First-principles data

the gas-phase dissociative ionization e⁻ + TMDSO → CH3SiHOSiH(CH3)2 + CH3⁺ + 2 e⁻ (parent molecule: 1,1,3,3-tetramethyldisiloxane) was studied in B2GP-PLYP-D3(BJ)//ωB97X-D3(BJ) (remark: not checked against measurements), where its thermodynamic threshold (T = 0 K) equals 13.65 eV.